Simulation summary

Compound; Symmetry; System; Method; Result
Li₂Ge₂Se₃; #12; -; GGA-PBEsol; Debye temperature (elastic) 234.7 K
LiLu₂NbO₆; #14; (010) in-plane biaxial strain of +1.6%; GGA-PBEsol; conduction-band effective mass 1.31 m₀
TiMoCo5Pt; Pmm2; -; PET-OMat-S (machine-learned potential); "G_VRH 122.5 GPa; E_Hill 306.1 GPa; Poisson's ratio (Hill) 0.249; longitudinal acoustic velocity (polycrystalline average) 5.821 km s⁻¹; transverse sound velocity v_t of the polycrystalline aggregate 3.364 km s⁻¹; Debye temperature (elastic) 483.6 K"
TiTa2Se4; C2/m; -; SCAN; magnetic moment per atom 0.20 Bohr magnetons per atom
C7H5NO5; P-1; +0.8% biaxial strain in the (100) plane; HSE06+D3; conduction-band effective mass 3.26 m₀
RhCu₄Al₅; #12; (010) in-plane biaxial strain of +3%; HISS; computed energy gap 0.00 eV
TiNi₄Al₅; #123; (001) in-plane biaxial strain of -1%; TPSS; computed energy gap 0.00 eV
Ca₃As₂; #194; -; LDA; "m_h* (harmonic average over directions) 1.421 m₀; 50th-percentile optical transition energy 3.590 eV"